Calculated properties

compound, symmetry, system, theory, work function φ [eV]
(01-11) Cu2Y4Te3 surface, P-3m1, -, r²SCAN, 3.0
(012) NiLa4N2 surface, Cmcm, -, r²SCAN, 2.9
(001) SnPd2Cs surface, Pmmn, -, r²SCAN, 1.8
PdIr2O6, P42/mnm, (103) surface, r²SCAN, 5.8
(100) RhAcSi3 surface, Cmcm, -, r²SCAN, 4.0
(10-17) HfTmN2 surface, R-3m, -, GGA-PBEsol, 2.6
(010) PdK2Sb2 surface, Cmcm, -, r²SCAN+rVV10, 2.2
(10-10) Ga2Ru5Hf2 surface, P-3m1, -, r²SCAN, 4.0